Q: What does r²SCAN+rVV10 give for the Ag$_3$BiTe$_4$ (001) surface (C2/m)?
A: The surface energy is 0.49 J/m².

Q: What does DFT-r2SCAN give for the GdZnGe (10-14) surface (P6$_3$/mmc)?
A: The surface energy is 1.17 J/m².